DFT results

According to DFT-r2SCAN, Co at the symmetric tilt GB in hcp Ru with boundary plane (11-23) and tilt axis [1-100] (Ru-site substitution, solute areal density 1.21 nm⁻²) has a minimum Co-Ru internuclear distance of 2.42 Å, a net Bader charge of the Co solute atom of 0.21 e and an increase in normal expansion over the pure, solute-free grain boundary of -0.03 Å.